According to r2SCAN with semicore states, an O atom (bonded to 2 In and 1 Ga at 1.85 to 2.14 Å) in InGaZnO4 (amorphous, low density, 4.75 g/cm³) (quenched structure 1, no defects) (remark: such values missed their lab check; a learned potential made the glass) has a NQCC C_Q for ¹⁷O of -4.57 MHz.